{"formula": "(111)-oriented CoSi2 with a bare surface ending in the atomic planes Si, Co, Si", "case": "F atom (bonded to C; one of 6 alike) of intact adsorbed hexafluoroacetylacetone (enol), coverage 0.91 per nm²", "xc": "r2SCAN ΔSCF on r2SCAN+rVV10 geometries", "remark": "not checked against measurements", "core-level F 1s binding-energy shift (relative to F bonded to C in gaseous Hhfac, a mean over 6 such atoms, after adding the adsorbate-free surface's work function) [eV]": -2.10, "initial-state part of the F 1s shift (relative to F bonded to C in gaseous Hhfac, a mean over 6 such atoms, after adding the adsorbate-free surface's work function) [eV]": -0.24, "final-state (screening) part of the F 1s shift (relative to F bonded to C in gaseous Hhfac, a mean over 6 such atoms, after adding the adsorbate-free surface's work function) [eV]": -1.86}
{"formula": "β-Si3N4(0001) with 6.0 NH2 and 6.0 NH per nm²", "case": "etch step (*N)2(*NH)Ti(NH2) + HF(g) + H2O(g) → (*N)2(*NH)TiF + H2O(g) + NH3(g) (HF replacing NH2, with H2O as the proton's relay; Ti in place of the reacting Si atom), 1.50 nm² cell", "xc": "HSE06-D3(BJ)//r2SCAN+rVV10", "remark": "r2SCAN+rVV10 missed its lab check on barriers; a higher saddle may lie on the way; a proton is already shared or passed in the adsorbed state", "energy barrier from the adsorbed reactants to the transition state [eV]": 0.46}
{"formula": "the transition state of the gas-phase oxidative addition MoBr4 + CH3CH2I → Mo(C2H5)Br4I", "case": "singlet path", "xc": "ωB97X-V", "remark": "spin-contaminated", "d(C–I) of the breaking bond [Å]": 2.63, "Mayer bond order of the scissile carbon–iodine bond": 0.36, "interatomic distance R(Mo-C) of the incipient bond [Å]": 2.25, "Mayer's bond order for the nascent molybdenum-carbon bond": 0.70, "interatomic distance R(Mo-I) of the incipient bond [Å]": 2.79, "Mayer's bond order for the nascent molybdenum-iodine bond": 0.94}
{"formula": "an extra Mo atom in amorphous Al3O3N", "case": "charge +2, mean over cells", "xc": "DD-PBE0 on r2SCAN geometries", "remark": "not checked against measurements; a learned potential made the glass; a lower path may be missing", "overall barrier to travel 10 Å from the most stable position [eV]": 3.42}